| crystal | space group | functional | remark | enthalpy of mixing ΔH_mix from the P213 end members NaO₃Br and NaO₃I [meV per atom] |
|---|---|---|---|---|
| monoclinic ordered NaO₃I₀.₅Br₀.₅ | P2₁ | HSE03 | doubtful: it includes the strain energy of another functional's geometry | 4.495 |
| Na4O12I3Br | R3 | DFT (PBEsol) | - | 4.199 |